Computed values

Task: estimate the rVV10 result for a neutral platinum-on-zirconium antisite (Pt_Zr) in ZrPt5As [P4/mmm] (28-atom cell, from the pure elements) (remark: doubtful: it includes the strain energy of another functional's geometry).
Answer: formation energy 3.67 eV

Task: estimate the PET-OMat-S (machine-learned potential) result for the neutral silver vacancy (V_Ag) in CaAgZnSi2 [I-4m2] (25-atom cell, from the pure elements).
Answer: formation energy 0.81 eV

Q: What does HSE06 give for a neutral interstitial nitrogen atom (N_i) in MgAu6In [P-6m2] (24-atom cell, from the pure elements) (remark: doubtful: it includes the strain energy of another functional's geometry)?
A: The formation energy is 3.06 eV.

Q: What does PET-OMAD-S (machine-learned potential) give for the neutral sulfur vacancy (V_S) (site 1 of 4) in GeSb2S4 [R3m] (28-atom cell, from the pure elements) (remark: doubtful: it includes the strain energy of another functional's geometry)?
A: The formation energy is 1.71 eV.

Q: What does HSE06 give for a neutral silver-on-selenium antisite (Ag_Se) in Ag3AsSe4 [P-43m] (32-atom cell, from the pure elements) (remark: doubtful: it includes the strain energy of another functional's geometry)?
A: The formation energy is 1.15 eV.

Q: What does HSE06 give for the neutral molybdenum vacancy (V_Mo) in TiMoNi2Al4 [Pmm2] (32-atom cell, from the pure elements) (remark: doubtful: it includes the strain energy of another functional's geometry)?
A: The formation energy is 1.06 eV.

Task: estimate the r2SCAN result for a neutral copper self-interstitial (Cu_i) in CuInTe2 [Pmn21] (32-atom cell, from the pure elements).
Answer: formation energy 1.11 eV

Q: What does r2SCAN+D3(BJ) give for a neutral gold-on-calcium antisite (Au_Ca) in CaPdAu [C2/m] (36-atom cell, from the pure elements) (remark: doubtful: it includes the strain energy of another functional's geometry)?
A: The formation energy is 1.04 eV.